| formula | case | method | result |
|---|---|---|---|
| gaseous PCl4⁺ | singlet, cation of: phosphorus tetrachloride | ωB97X-D3(BJ) | P Hirshfeld charge 0.41 e; Hirshfeld charge per Cl atom 0.15 e |
| gaseous PH(tBu)⁻ | singlet, anion of: (tert-butyl)hydridophosphorus | ωB97X-D3(BJ) | P Hirshfeld charge -0.53 e; Hirshfeld atomic charge of the terminal H on the P centre -0.08 e; Hirshfeld partial charge of the t-Bu group -0.39 e |